Simulation summary

Crystal & Case & Functional & Remark & E$_{TS}$ − E(gas-phase reactant) [eV] \\
\hline
the reaction HCOOH* → CHOH* + O* on Ru(0001) precovered with 2.0 CH2CHCHCH2 per nm² & 1.02 nm² cell & RPBE//rev-vdW-DF2 & any barrier to entering the layer is left out & 0.95 \\
the reaction HCOOH* → HCO* + OH* on Mo(321) precovered with 3.0 (CH3)3CN per nm² & 1.67 nm² cell & optB88-vdW//rev-vdW-DF2 & the same calculation in rev-vdW-DF2 missed its lab check on clean surfaces' barriers; the layer has a lower arrangement that the search missed; counts from the reactant's rearranged layer; the top may be too high, as its layer is in a higher form than the reactant's; the search may have missed a lower arrangement of the layer; any barrier to entering the layer is left out & -1.11 \\
decomposition of adsorbed RhCl(PF3)2 to adsorbed RhCl(PF3) and adsorbed PF3 on Rh(211) with 5.6 preadsorbed Al atoms per nm² & slab cell with a surface area of 1.78 nm² & r²SCAN+rVV10//rev-vdW-DF2 & the same calculation in rev-vdW-DF2 missed its lab check on clean surfaces' barriers; the slab's lower magnetic state isn't used & -3.80 \\
HI* → H* + I* on CO-precovered Ir(111) (7.8 CO/nm²) & 1.03 nm² surface supercell & rev-vdW-DF2 & this method missed its lab check on clean surfaces' barriers; the layer rearranges into a higher form than its reference, and a lower one may exist; any barrier to entering the layer is left out; the saddle is mainly another motion than the bond's breaking & -0.29 \\